compound  case  theory  remark  quadrupole coupling C_Q of ¹⁷O [MHz]
InGaZnO4 quenched into the amorphous state at 270 K ps⁻¹  O atom (bonded to 2 In and 1 Ga; 3.64 Å from the defect) at an O vacancy (charge +2; the missing O was bonded to 2 In and 1 Ga; nearest metals Ga at 2.1 Å, In at 2.4 Å, In at 2.8 Å, Ga at 3.5 Å and In at 3.8 Å)  HSE06 on r2SCAN geometries  such values missed their lab check; a learned potential made the glass; includes a lasting rearrangement of the glass  5.29